Crystal	System	Theory	Remark	FK-model line energy of a shear stacking boundary [eV/nm]	Tensile-type domain boundary energy (Frenkel-Kontorova) [eV/nm]	Frenkel–Kontorova soliton width for a tensile wall [nm]
180°-twisted (antiparallel) ZrSe2 bilayer whose stacking slides from AbC AcB to AbC BaC	biaxial strain ε = +4%, site order: bottom to top, uppercase = anion	r2SCAN+rVV10	not checked against measurements	0.617	0.929	6.59